Computed values

| crystal | case | theory | Cu-N distance (centre to ligand) [Å] | intrinsic atomic orbital charge on the central Cu [e] | Bader charge on the central Cu [e] | distance between the two central atoms [Å] |
|---|---|---|---|---|---|---|
| gaseous [Cu(triaz)]2 | triaz: 1,3-diisopropyltriazenido | PBE0-D3(BJ) | 1.879 | 0.50 | 0.53 | 2.441 |